The (100) surface of Ir₈Co (space group I4/mmm) (8.0 Å thick film) was studied in r2SCAN+rVV10, where its E_vac − EF equals 4.98 eV.

Within HISS, the (100) surface of VRh (space group Cmmm) (8.6 Å thick film) is found to have an E_vac − EF of 4.58 eV.

The (100) surface of Ta₂WMo₈ (space group C2/m) (15.5 Å thick film) was studied in HSE, where its E_vac − EF equals 4.02 eV.

A (11-20) film of Ag3Al (about 9 Å thick) was studied in LDA (remark: doubtful), where its E_vac − EF equals 4.38 eV.

The (11-20) surface of Co3Ni2 (space group R-3m) (4.9 Å film) was studied in r²SCAN, where its E_vac − EF equals 4.45 eV.

Within r2SCAN+rVV10, the (010) surface of TiIrGe (space group Pnma) (5.9 Å thick film) is found to have an E_vac − EF of 4.50 eV.

Experiment gives Ni (Fm-3m) a work function of 5.03 eV (Richardson value with A = 1380 A/cm2K2, thermionic emission). Within HSE, the (10-11) surface of Ni (space group R-3m) (10.5 Å film) (remark: doubtful) is found to have an E_vac − EF of 4.35 eV.

The (100) surface of Pd₆ZnSi (space group I4/mmm) (8.1 Å thick film) was studied in r²SCAN, where its E_vac − EF equals 4.85 eV.

The (001) surface of Co₂Ni (space group I4₁/amd) (10.3 Å thick film) was studied in PBEsol+SOC, where its E_vac − EF equals 4.76 eV.

The (101̄0) surface of RhPdAs (space group P6̄2m) (16.7 Å thick film) was studied in GGA-PBEsol, where its E_vac − EF equals 4.76 eV.

The (112̄0) surface of SrHfB₂C₂ (space group P3̄m1) (8.9 Å thick film) was studied in LDA, where its E_vac − EF equals 2.29 eV.

The (110) surface of AuO (space group P2₁/c) (10.9 Å thick film) was studied in r²SCAN, where its E_vac − EF equals 6.44 eV.

A 2D sheet of HfTiS₂Se₂ (space group Pm) (2L) was studied in rVV10 (remark: doubtful), where its E_vac − EF equals 5.66 eV.

A 2D sheet of SnGeSe₃ (space group P3̄1m) (2L) was studied in LDA, where its E_vac − EF equals 5.34 eV.

The (100) surface of BaIr₂In₅ (space group Immm) (8.7 Å thick film) was studied in GGA-PBEsol, where its E_vac − EF equals 3.95 eV.

Within GGA-PBEsol, the (001) surface of CrPd3Au (space group C2/c) (4.5 Å film) (remark: not the ground state) is found to have an E_vac − EF of 5.16 eV.

Within LDA, a 2D sheet of PVS₄ (space group C2/m) (2L) (remark: doubtful) is found to have an E_vac − EF of 5.27 eV.

A 2D sheet of InSb₂Te₄ (space group R3̄m) (1 ML) was studied in HSE06+D3(BJ), where its E_vac − EF equals 4.63 eV.

The (110) surface of AgCuIn₂Bi₂ (space group F222) (9.7 Å thick film) was studied in LDA, where its E_vac − EF equals 4.39 eV.

A slab cut parallel to the (110) plane of HfFeRhAl (about 9 Å thick, with thallium in place of the outermost aluminum) was studied in MS-B86bl (remark: doubtful), where its E_vac − EF equals 4.09 eV.

A 2D sheet of VSnSe₄ (space group C2/m) (1 ML) was studied in r²SCAN, where its E_vac − EF equals 5.77 eV.

A slab cut parallel to the (101) plane of Ti₄SiBi₂ (with a thickness of about 9 Å, orientation given in the ordered crystal's own axes) was studied in HSE, where its E_vac − EF equals 3.75 eV.

Within r²SCAN, the (110) surface of Ti₄AuIn₃ (space group P4/mmm) (10.4 Å thick film) is found to have an E_vac − EF of 4.16 eV.

The (110) surface of Ba₂SrMg (space group P4mm) (15.0 Å thick film) was studied in GGA-PBEsol, where its E_vac − EF equals 2.56 eV.

The (100) surface of HfNiGe₂ (space group Pmn2₁) (3.9 Å thick film) was studied in r2SCAN+rVV10, where its E_vac − EF equals 5.01 eV.

The (110) surface of LaYAgCu (space group F4̄3m) (12.7 Å thick film) was studied in MS-PBEl, where its E_vac − EF equals 2.83 eV.

The (010) surface of NiTi (space group Pnma) (8.1 Å thick film) was studied in r2SCAN+rVV10, where its E_vac − EF equals 4.50 eV.

Within rev-vdW-DF2, the (101) surface of Pd₂CuAl₃ (space group P4/mmm) (8.6 Å thick film) is found to have an E_vac − EF of 4.64 eV.

Within mBEEF, the (100) surface of Ni₂SnSb (space group Pbcm) (7.9 Å thick film) is found to have an E_vac − EF of 4.70 eV.

The (010) surface of CaAuZn₂ (space group Cmcm) (9.9 Å thick film) was studied in r²SCAN, where its E_vac − EF equals 2.81 eV.

Within rSCAN, the (001) surface of SnGe (space group Pmma) (18.5 Å film, hydrogen-capped) is found to have an E_vac − EF of 4.62 eV.

The (001) surface of Sc3Se (space group Cmcm) (12.7 Å film) was studied in LDA, where its E_vac − EF equals 3.20 eV.